Calculated properties

formula  space group  theory  remark  energy of mixing from Cs2KIrBr6 and Rb2KIrBr6 in the Fm-3m structure [meV/atom]
CsRbKIrBr₆  F-43m, #216  AM05  doubtful: the cell and its end members may not have kept one structure  0.274